{"formula": "3C-SiC", "sg": "F-43m", "case": "Gd on C's site, charge +3, Gd relaxed off the site, no free-carrier scattering", "xc": "r²SCAN + T-matrix and Boltzmann transport", "remark": "this method missed its lab check on dopants that give free carriers; the defect's scattering is probably a little low; may not be converged in the phonon mesh", "lattice heat conductivity for 1 × 10¹⁷ defects per cubic centimetre at 300 K [W/(m K)]": 500, "phonon heat conductivity for 1 × 10¹⁸ defects per cubic centimetre at 300 K [W/(m K)]": 467, "lattice thermal conductivity at 300 K for a defect concentration of 1 × 10¹⁹ cm⁻³ [W/(m K)]": 326, "κ_latt(300 K) at a defect concentration of 1×10²⁰ cm⁻³ [W/(m K)]": 123}
{"formula": "Si (elemental silicon)", "case": "substitutional Co, neutral charge state with 1 unpaired electron", "xc": "HSE06 (partly with r²SCAN force constants) + T-matrix and Boltzmann transport", "remark": "the same calculation in r2SCAN missed its lab check; leaves out scattering by the defect's spin or reorientation; rough, as its electronic state depends on the k-points", "lattice heat conductivity for 1 × 10¹⁷ defects per cubic centimetre at 300 K [W/(m K)]": 171, "phonon heat conductivity for 1 × 10¹⁸ defects per cubic centimetre at 300 K [W/(m K)]": 155, "lattice thermal conductivity at 300 K for a defect concentration of 1 × 10¹⁹ cm⁻³ [W/(m K)]": 110, "κ_latt(300 K) at a defect concentration of 1×10²⁰ cm⁻³ [W/(m K)]": 47.4}
{"formula": "bixbyite diindium trioxide", "sg": "Ia-3, #206", "case": "Sn at the In position, 1 × 10²⁰ cm⁻³ defects in the +1 charge state on S6 indium sites, excluding phonon scattering by free carriers", "xc": "PBEsol (partly with r²SCAN force constants) + T-matrix and Boltzmann transport", "remark": "the same calculation in r2SCAN missed its lab check on dopants that give free carriers", "κ_L (300 K, defect mass perturbation only) [W/(m K)]": 12.8}
{"formula": "AlN (aluminium nitride)", "case": "Au at the Al position, defect charge -2, conc. 1E20 cm-3, w/o free-carrier scattering, directional avg.", "xc": "r²SCAN + T-matrix and Boltzmann transport", "remark": "this method missed its lab check on dopants that give free carriers; the defect's scattering is probably a little low; may not be converged in the phonon mesh; rough, as an atom is too loosely held to be harmonic", "κ_L (300 K, boundary MFP 20 nm) [W/(m K)]": 26.8, "κ_L (300 K, boundary MFP 100 nm) [W/(m K)]": 54.8, "κ_L (300 K, boundary MFP 1000 nm) [W/(m K)]": 89.9}
{"formula": "C", "sg": "Fd-3m", "case": "Sc on C's site, charge -1, no free-carrier scattering, 1e20 defects/cm³", "xc": "PBEsol (partly with r²SCAN force constants) + T-matrix and Boltzmann transport", "remark": "the same calculation in r2SCAN missed its lab check on dopants that give free carriers; may not be converged in the phonon mesh; from a small supercell, whose images affect the defect strongly", "κ_L (300 K, boundary MFP 20 nm) [W/(m K)]": 61.3, "κ_L (300 K, boundary MFP 100 nm) [W/(m K)]": 157, "κ_L (300 K, boundary MFP 1000 nm) [W/(m K)]": 283}
{"formula": "InP (indium monophosphide)", "case": "Fe at the In position, defect conc. 1E20/cm³, zero charge, 5 unpaired e⁻", "xc": "PBEsol (partly with r²SCAN force constants) + T-matrix and Boltzmann transport", "remark": "the same calculation in r2SCAN missed its lab check; leaves out scattering by the defect's spin or reorientation", "κ_L (300 K, defect mass perturbation only) [W/(m K)]": 34.6, "LTC at 300 K with the defect modelled solely by changes in interatomic force constants [W/(m K)]": 34.5}
{"formula": "beta-trisilicon tetranitride", "case": "Ti at the Si position, neutral defects, 1 × 10²⁰ cm⁻³, directionally averaged", "xc": "r²SCAN + T-matrix and Boltzmann transport", "remark": "this method missed its lab check; this method makes the pure crystal's conductivity far too high", "κ_L (300 K, boundary MFP 20 nm) [W/(m K)]": 18.9, "κ_L (300 K, boundary MFP 100 nm) [W/(m K)]": 37.7, "κ_L (300 K, boundary MFP 1000 nm) [W/(m K)]": 68.4}
{"formula": "cubic BN (boron nitride)", "sg": "F-43m, #216", "case": "Co at the B position, net charge: -1, unpaired electrons: 3, free-carrier scattering omitted", "xc": "PBEsol (partly with r²SCAN force constants) + T-matrix and Boltzmann transport", "remark": "the same calculation in r2SCAN missed its lab check on dopants that give free carriers; the defect's scattering is probably a little low; leaves out scattering by the defect's spin or reorientation", "lattice heat conductivity for 1 × 10¹⁷ defects per cubic centimetre at 300 K [W/(m K)]": 864, "phonon heat conductivity for 1 × 10¹⁸ defects per cubic centimetre at 300 K [W/(m K)]": 833, "lattice thermal conductivity at 300 K for a defect concentration of 1 × 10¹⁹ cm⁻³ [W/(m K)]": 690, "κ_latt(300 K) at a defect concentration of 1×10²⁰ cm⁻³ [W/(m K)]": 360, "lattice thermal conductivity (LTC) with 1 × 10^21 defects/cm^3 at T = 300 K [W/(m K)]": 113}